Computed values

With PBE0-D3(BJ) on r2SCAN+rVV10 geometries, we obtain for one CO molecule in densified form of amorphous SiO₂ (most stable site in a single supercell, center 2.56 Å from the nearest unperturbed host atom, shortest guest–host distance d(C–O) = 2.69 Å) (remark: not checked against measurements; the glass is a bond-switching model) a solution energy (from the free gas, negative if bound) of -0.04 eV.